First-principles data

crystal, case, theory, remark, "E_FS − E(site⁰) − E(H2, gas) [eV]"
O vacancy in the vicinity of the a-SiO2/a-Y2O3 interface, "1.3 Å into the amorphous Y2O3 from interface 1, total charge 0, reaction: among the atoms of the O vacancy + H2, a step that breaks Y-O, Y-H, Y-O and Y-H and forms Y-H, Y-O, Y-H and Y-H", HISS, one path at one site in one model; an end point may not be fully relaxed; the path dips below its end; not checked against measurements, -1.96